formula & space group & theory & remark & result \\
\hline
Cd$_{2}$HgS$_{2}$Se & Imm2, No. 44 & PET-OMAD-S (machine-learned potential) & - & Hill shear modulus 14.90 GPa; aggregate Young's modulus Y (VRH) 41.09 GPa; Poisson's ratio from the Hill-averaged bulk and shear moduli 0.379; longitudinal acoustic velocity (polycrystalline average) 3.551 km/s; polycrystalline transverse sound velocity 1.569 km/s; Debye temperature derived from elastic moduli 178.0 K \\
AlCu$_{2}$S$_{4}$Tl & I$\bar{4}$2m, No. 121 & DFT-PBEsol & - & Hill shear modulus 27.84 GPa; aggregate Young's modulus Y (VRH) 74.54 GPa; stiffness matrix element C11 99.01 GPa; stiffness matrix element C12 65.98 GPa; stiffness matrix element C13 65.91 GPa; stiffness matrix element C33 99.94 GPa \\
Ga3AlP2N2 & Cmm2 & PET-OMAD-S (machine-learned potential) & - & Hill shear modulus 61.26 GPa; aggregate Young's modulus Y (VRH) 156.4 GPa; Poisson's ratio from the Hill-averaged bulk and shear moduli 0.276; Vickers hardness (empirical model) 9.251 GPa; longitudinal acoustic velocity (polycrystalline average) 6.674 km/s; polycrystalline transverse sound velocity 3.710 km/s \\
B$_{2}$Ba$_{2}$O$_{6}$Sr & C2/m, No. 12 & DFT-PBEsol & - & Hill shear modulus 33.49 GPa; aggregate Young's modulus Y (VRH) 88.38 GPa; Poisson's ratio from the Hill-averaged bulk and shear moduli 0.320; longitudinal acoustic velocity (polycrystalline average) 5.004 km/s; polycrystalline transverse sound velocity 2.577 km/s \\
CCa$_{2}$Ge$_{2}$Mn$_{2}$ & C2/m, No. 12 & PET-OMat-S (machine-learned potential) & - & Hill shear modulus 42.30 GPa; aggregate Young's modulus Y (VRH) 104.4 GPa; Poisson's ratio from the Hill-averaged bulk and shear moduli 0.234; longitudinal acoustic velocity (polycrystalline average) 5.065 km/s; polycrystalline transverse sound velocity 2.984 km/s; Debye temperature derived from elastic moduli 380.4 K \\
Ba$_{2}$Pt$_{2}$Zn & Immm, No. 71 & PET-OMat-S (machine-learned potential) & - & Hill shear modulus 20.26 GPa; aggregate Young's modulus Y (VRH) 53.66 GPa; Poisson's ratio from the Hill-averaged bulk and shear moduli 0.324; longitudinal acoustic velocity (polycrystalline average) 2.934 km/s; polycrystalline transverse sound velocity 1.497 km/s; Debye temperature derived from elastic moduli 166.8 K \\
FeLa$_{2}$Sn & R3m, No. 160 & PET-OMat-S (machine-learned potential) & not the ground state & Hill shear modulus 19.93 GPa; aggregate Young's modulus Y (VRH) 50.29 GPa; stiffness matrix element C11 82.39 GPa; stiffness matrix element C12 36.04 GPa; stiffness matrix element C13 21.35 GPa; stiffness matrix element C33 33.95 GPa \\
Zr2TiRh3 & P4/mmm & PET-OMat-S (machine-learned potential) & - & Hill shear modulus 31.38 GPa; aggregate Young's modulus Y (VRH) 88.59 GPa; stiffness matrix element C11 189.9 GPa; stiffness matrix element C12 150.7 GPa; stiffness matrix element C13 150.6 GPa; stiffness matrix element C33 219.8 GPa \\
Al$_{4}$As$_{3}$Sb & P3m1, No. 156 & PET-OMat-S (machine-learned potential) & - & Hill shear modulus 34.22 GPa; aggregate Young's modulus Y (VRH) 86.22 GPa; stiffness matrix element C11 106.7 GPa; stiffness matrix element C12 37.94 GPa; stiffness matrix element C13 30.91 GPa; stiffness matrix element C33 126.2 GPa \\
C$_{2}$NbSi$_{2}$W$_{3}$ & P3m1, No. 156 & PET-OMat-S (machine-learned potential) & - & Hill shear modulus 102.8 GPa; aggregate Young's modulus Y (VRH) 267.7 GPa; stiffness matrix element C11 316.9 GPa; stiffness matrix element C12 145.2 GPa; stiffness matrix element C13 191.2 GPa; stiffness matrix element C33 347.0 GPa \\
CoLa$_{6}$O$_{12}$ & R$\bar{3}$, No. 148 & DFT-PBEsol & - & Hill shear modulus 40.61 GPa; aggregate Young's modulus Y (VRH) 110.0 GPa; stiffness matrix element C11 183.4 GPa; stiffness matrix element C12 110.9 GPa; stiffness matrix element C13 87.34 GPa; stiffness matrix element C33 193.7 GPa \\
AlN$_{4}$Sc$_{2}$Y & Cmmm, No. 65 & PET-OMat-S (machine-learned potential) & - & Hill shear modulus 118.9 GPa; aggregate Young's modulus Y (VRH) 294.0 GPa; Poisson's ratio from the Hill-averaged bulk and shear moduli 0.237; longitudinal acoustic velocity (polycrystalline average) 8.568 km/s; polycrystalline transverse sound velocity 5.033 km/s; Debye temperature derived from elastic moduli 734.1 K \\
Cd$_{3}$HgSe$_{6}$Zn$_{2}$ & P1, No. 1 & MACE-MPA-0 (machine-learned potential) & - & Hill shear modulus 15.80 GPa; aggregate Young's modulus Y (VRH) 42.32 GPa; maximum zone-centre vibrational frequency of the computational cell 191.9 1/cm; mixing energy relative to Cd$_{2}$ZnSe$_{3}$ and Hg$_{2}$ZnSe$_{3}$ in the Imm2 structure 0.027 meV atom⁻¹; Poisson's ratio from the Hill-averaged bulk and shear moduli 0.340; longitudinal acoustic velocity (polycrystalline average) 3.393 km/s \\
Rb2ThAu2Te4 & C2/m & PET-MAD-S 1.6 (machine-learned potential) & - & Hill shear modulus 7.38 GPa; aggregate Young's modulus Y (VRH) 19.46 GPa; Poisson's ratio from the Hill-averaged bulk and shear moduli 0.318; longitudinal acoustic velocity (polycrystalline average) 2.058 km/s; polycrystalline transverse sound velocity 1.063 km/s; Debye temperature derived from elastic moduli 106.4 K \\
GeORu$_{2}$ & R3m, No. 160 & MACE-MPA-0 (machine-learned potential) & doubtful: the cell is unstable against strain in DFT & Hill shear modulus 37.43 GPa; aggregate Young's modulus Y (VRH) 106.1 GPa; stiffness matrix element C11 302.9 GPa; stiffness matrix element C12 158.8 GPa; stiffness matrix element C13 140.9 GPa; stiffness matrix element C33 447.1 GPa \\
MoP$_{2}$ & C2/m, No. 12 & PET-OMat-S (machine-learned potential) & - & Hill shear modulus 92.00 GPa; aggregate Young's modulus Y (VRH) 232.4 GPa; Poisson's ratio from the Hill-averaged bulk and shear moduli 0.263; longitudinal acoustic velocity (polycrystalline average) 6.942 km/s; polycrystalline transverse sound velocity 3.936 km/s; Debye temperature derived from elastic moduli 531.7 K \\
I$_{6}$InNa$_{3}$ & R$\bar{3}$, No. 148 & PET-OMAD-S (machine-learned potential) & - & Hill shear modulus 4.45 GPa; aggregate Young's modulus Y (VRH) 11.94 GPa; stiffness matrix element C11 15.90 GPa; stiffness matrix element C12 7.95 GPa; stiffness matrix element C13 11.43 GPa; stiffness matrix element C33 23.59 GPa \\
CdInPTe & R3m & PET-OMat-S (machine-learned potential) & - & Hill shear modulus 17.53 GPa; aggregate Young's modulus Y (VRH) 46.29 GPa; stiffness matrix element C11 70.55 GPa; stiffness matrix element C12 27.52 GPa; stiffness matrix element C13 27.11 GPa; stiffness matrix element C33 83.20 GPa \\
AlAsPTl & R3m, No. 160 & DFT (LDA) & - & Hill shear modulus 33.61 GPa; aggregate Young's modulus Y (VRH) 86.59 GPa; stiffness matrix element C11 121.4 GPa; stiffness matrix element C12 46.57 GPa; stiffness matrix element C13 37.55 GPa \\
La2Rh4NiPdB2 & I4/mmm & MACE-MPA-0 (machine-learned potential) & - & Hill shear modulus 43.28 GPa; aggregate Young's modulus Y (VRH) 118.1 GPa; maximum zone-centre vibrational frequency of the computational cell 501.9 1/cm; mixing energy relative to LaRh$_{2}$NiB and LaRh$_{2}$PdB in the P4/mmm structure 2.351 meV atom⁻¹; Poisson's ratio from the Hill-averaged bulk and shear moduli 0.364; longitudinal acoustic velocity (polycrystalline average) 4.658 km/s \\
LuO$_{4}$Sb & Cmmm, No. 65 & DFT-PBEsol & - & Hill shear modulus 84.29 GPa; aggregate Young's modulus Y (VRH) 218.4 GPa; Poisson's ratio from the Hill-averaged bulk and shear moduli 0.295; longitudinal acoustic velocity (polycrystalline average) 6.120 km/s; polycrystalline transverse sound velocity 3.298 km/s \\
BaHfO$_{8}$Sb$_{2}$ & C2/m, No. 12 & SevenNet-0+D3(BJ) (machine-learned potential) & - & Hill shear modulus 24.59 GPa; aggregate Young's modulus Y (VRH) 60.97 GPa; Poisson's ratio from the Hill-averaged bulk and shear moduli 0.240; longitudinal acoustic velocity (polycrystalline average) 3.582 km/s; polycrystalline transverse sound velocity 2.096 km/s; Debye temperature derived from elastic moduli 269.1 K \\
BaBiCaPb & Pmmm, No. 47 & PET-OMAD-S (machine-learned potential) & - & Hill shear modulus 18.65 GPa; aggregate Young's modulus Y (VRH) 46.51 GPa; Poisson's ratio from the Hill-averaged bulk and shear moduli 0.247; longitudinal acoustic velocity (polycrystalline average) 2.740 km/s; polycrystalline transverse sound velocity 1.589 km/s; Debye temperature derived from elastic moduli 163.1 K \\
SrAuPtSi2 & I-4m2 & PET-OMAD-S (machine-learned potential) & - & Hill shear modulus 46.92 GPa; aggregate Young's modulus Y (VRH) 122.3 GPa; stiffness matrix element C11 174.7 GPa; stiffness matrix element C12 50.13 GPa; stiffness matrix element C13 80.82 GPa; stiffness matrix element C33 165.3 GPa \\
MnVZr$_{2}$ & R$\bar{3}$m, No. 166 & DFT-r2SCAN & doubtful & Hill shear modulus 27.36 GPa; aggregate Young's modulus Y (VRH) 73.93 GPa; stiffness matrix element C11 134.9 GPa; stiffness matrix element C12 64.93 GPa; stiffness matrix element C13 47.65 GPa; stiffness matrix element C33 154.4 GPa \\
Sn2Pb5Si & P3m1 & PET-OMat-S (machine-learned potential) & - & Hill shear modulus 8.16 GPa; aggregate Young's modulus Y (VRH) 22.49 GPa; stiffness matrix element C11 38.86 GPa; stiffness matrix element C12 25.87 GPa; stiffness matrix element C13 25.01 GPa; stiffness matrix element C33 46.49 GPa \\
Ca$_{2}$FN & Fd$\bar{3}$m, No. 227 & DFT-HSE06 & - & Hill shear modulus 46.58 GPa; aggregate Young's modulus Y (VRH) 115.3 GPa; stiffness matrix element C11 116.5 GPa; stiffness matrix element C12 51.85 GPa; stiffness matrix element C44 59.53 GPa; maximum zone-centre vibrational frequency of the computational cell 542.5 1/cm \\
Co$_{4}$Ge$_{4}$NbTa$_{3}$ & P$\bar{4}$3m, No. 215 & SevenNet-0 (machine-learned potential) & - & Hill shear modulus 26.35 GPa; aggregate Young's modulus Y (VRH) 74.62 GPa; maximum zone-centre vibrational frequency of the computational cell 231.6 1/cm; mixing energy relative to NbCoGe and TaCoGe in the F$\bar{4}$3m structure -1.909 meV atom⁻¹; Poisson's ratio from the Hill-averaged bulk and shear moduli 0.416; longitudinal acoustic velocity (polycrystalline average) 4.254 km/s \\
CsRbSe & F$\bar{4}$3m, No. 216 & SevenNet-0 (machine-learned potential) & - & Hill shear modulus 4.89 GPa; aggregate Young's modulus Y (VRH) 13.04 GPa; stiffness matrix element C11 21.87 GPa; stiffness matrix element C12 8.57 GPa; stiffness matrix element C44 3.97 GPa; Poisson's ratio from the Hill-averaged bulk and shear moduli 0.333 \\
Ge$_{2}$SiSn$_{3}$ & I$\bar{4}$m2, No. 119 & SevenNet-0 (machine-learned potential) & - & Hill shear modulus 15.69 GPa; aggregate Young's modulus Y (VRH) 42.62 GPa; stiffness matrix element C11 71.97 GPa; stiffness matrix element C12 38.13 GPa; stiffness matrix element C13 40.19 GPa; stiffness matrix element C33 69.07 GPa \\
CoMoW$_{2}$ & Ama2, No. 40 & SevenNet-0 (machine-learned potential) & - & Hill shear modulus 80.97 GPa; aggregate Young's modulus Y (VRH) 224.4 GPa; maximum zone-centre vibrational frequency of the computational cell 286.0 1/cm; mixing energy relative to Mo$_{3}$Co and W$_{3}$Co in the Pm$\bar{3}$n structure -24.83 meV atom⁻¹; Poisson's ratio from the Hill-averaged bulk and shear moduli 0.386; longitudinal acoustic velocity (polycrystalline average) 5.456 km/s \\
Al$_{4}$As$_{5}$Ga & Imm2, No. 44 & GFN1-xTB (tight binding) & - & Hill shear modulus 28.22 GPa; aggregate Young's modulus Y (VRH) 73.91 GPa; Poisson's ratio from the Hill-averaged bulk and shear moduli 0.309; Vickers hardness (empirical model) 4.262 GPa; longitudinal acoustic velocity (polycrystalline average) 4.968 km/s; polycrystalline transverse sound velocity 2.610 km/s \\